First-principles data

As measured, As2CdSi (I-42d) has a formation enthalpy of -74.5 kJ/mol.
Q: What does mBEEF give for chalcopyrite As2CdSi [I-42d]?
A: The formation energy is -0.19 eV/atom.

In the lab, Sc2O3 (Ia-3) shows a formation enthalpy of -1908.7 kJ/mol, or -3.9565 eV/atom (298 K).
Q: What does DFT (r2SCAN) give for Gd2S3-type Sc2O3 [Pnma]?
A: The formation energy is -3.72 eV/atom.

Task: estimate the r2SCAN+D3(BJ) result for AsPSe8Ti2 [C2/m].
Answer: formation energy -0.62 eV/atom

Q: What does DFT (r2SCAN) give for ordered In0.4Al0.6P0.6Sb0.4 [R3m]?
A: The formation energy is -0.35 eV/atom.

Q: What does PET-OMAD-S+D3(BJ) (machine-learned potential) give for Ge2PtS2Te2 [C2/m] (remark: doubtful: it relaxed to a cell whose proportions differ from the given one's by over 8%)?
A: The formation energy is -0.32 eV/atom.

Task: estimate the DFT-PBEsol result for GaO4Ta [Pna21].
Answer: formation energy -2.50 eV/atom

Q: What does PET-OMAD-S (machine-learned potential) give for NbPtSi [Pnma]?
A: The formation energy is -0.87 eV/atom.

Task: estimate the SOGGA result for Ba4LaMg5 [P4/mmm] (remark: doubtful: it includes the strain energy of another functional's geometry).
Answer: formation energy -0.04 eV/atom

Q: What does DFT (LDA) give for SrRu2GeAs [I4mm] (remark: doubtful: it includes the strain energy of another functional's geometry)?
A: The formation energy is -0.61 eV/atom.

Task: estimate the DFT-PBEsol result for SrPt2SnAs [P21/m].
Answer: formation energy -0.79 eV/atom

Q: What does r2SCAN-L give for PtTa2S2Se4 [C2/m] (remark: doubtful: it includes the strain energy of another functional's geometry)?
A: The formation energy is -0.82 eV/atom.

Q: What does hybrid DFT (HSE06) give for Co3NiRh2 [P3m1] (remark: doubtful: it includes the strain energy of another functional's geometry)?
A: The formation energy is -0.06 eV/atom.

Task: estimate the r2SCAN+SOC result for Cs2KI3 [P-3m1] (remark: doubtful: it includes the strain energy of another functional's geometry).
Answer: formation energy -1.86 eV/atom

In experiments on O4SiZr (zircon, I41/amd), the formation enthalpy is -2023.8 kJ/mol, or -3.4959 eV/atom (298 K).
Task: estimate the N12 result for scheelite-type O4SiZr.
Answer: formation energy -3.12 eV/atom

Q: What does DFT (r2SCAN) give for C4NbSiTa2 [P3m1]?
A: The formation energy is -0.08 eV/atom.

Task: estimate the rev-vdW-DF2 result for Ni2Te3Ti [P21/m].
Answer: formation energy -0.47 eV/atom